With scalar-relativistic LDA, we obtain for an isolated pair of neutral Mn and Cd atoms (lowest electronic state found, relative to the separate atoms) (remark: not checked against measurements) an E$_{int}$ at R = 2.2 Å of 0.698 eV, an E$_{int}$ at R = 2.4 Å of 0.033 eV, an E$_{int}$ at R = 2.6 Å of -0.245 eV, an E$_{int}$ at R = 2.8 Å of -0.340 eV and an E$_{int}$ at R = 3 Å of -0.348 eV.
Calculations on K on In's site in InAl7N8 in Cm (an ordered alloy) with DFT-HSE06 yield a free-to-bound emission linewidth at 300 K (electron capture in charge state -1) of 0.61 eV.
With harmonic transition-state theory on rev-vdW-DF2, we obtain for SiClCH₂CHCH₂* → CH₂CHCH₂* + SiCl* on Ni/Si-terminated NiSi(111) (remark: this method missed its lab check on barriers; the surface itself rearranges) a log10 of the rate constant of the forward reaction in s⁻¹ at 200 °C of 3.5, a log10 of the rate constant of the forward reaction in s⁻¹ at 300 °C of 5.4 and a log10 of the rate constant of the forward reaction in s⁻¹ at 400 °C of 6.7.
With HSE06 (partly with r2SCAN force constants) + T-matrix and Boltzmann transport, we obtain for Ru on B's site in cubic BAs in F-43m (charge +1, no free-carrier scattering, 1e20 defects/cm³) (remark: the same calculation in r2SCAN missed its lab check on dopants that give free carriers; from a small supercell, whose images affect the defect strongly) a mean phonon relaxation rate due to defect scattering at 1.5 THz of 0.66 ns⁻¹, a mean phonon relaxation rate due to defect scattering at 2 THz of 3.5 ns⁻¹, a mean phonon relaxation rate due to defect scattering at 3 THz of 290 ns⁻¹, a mean phonon relaxation rate due to defect scattering at 4 THz of 56 ns⁻¹, a mean phonon relaxation rate due to defect scattering at 6 THz of 61 ns⁻¹ and a mean phonon relaxation rate due to defect scattering at 8 THz of 31 ns⁻¹.
Calculations on the reactant complex of the gas-phase reaction HfCl4 + SiH3OSiOSiH3 → Hf(SiCl(OSiH3)2)Cl3 (singlet; second reactant: a molecular model of a twofold Si, which is a silylene; surface modeled: silica) with PBE0-D3(BJ)//ωB97X-D3(BJ) (remark: not checked against measurements) yield an enthalpy relative to the separated reactants at 298 K of -69.9 kJ/mol.
With DFT-HSE06, we obtain for an O vacancy near the interface of amorphous SiO2 on amorphous InGaZnO4 (0.3 Å into the amorphous SiO2 from interface 1, total charge +2, reaction: H in the O vacancy + H on a nearby anion → the vacancy + H2) (remark: one path at one site in one model; the H2 is bound to the site; not checked against measurements) a forward reaction barrier of 1.95 eV.
Calculations on the ligand transfer O* + PCl3 → O-PCl2* + Cl*, which hands Cl to a top Zn atom (originally bonded to 3 O) on adsorbate-free wurtzite ZnO(10$\bar{1}$0) (cell area 1.34 nm²) with ωB97M-V//r2SCAN+rVV10 (remark: not checked against measurements) yield a reaction energy referenced to the separated reactants of -3.10 eV.
With r2SCAN+rVV10, we obtain for ruthenium (0001) surface, bare before adsorption, with 15.9 × 10¹⁴ Cl atoms/cm² adsorbed (cell area 0.76 nm²) (remark: a rebuilt layer, which a real surface needn't reach) a N$_{broken}$ (back bonds, per cell) of 9.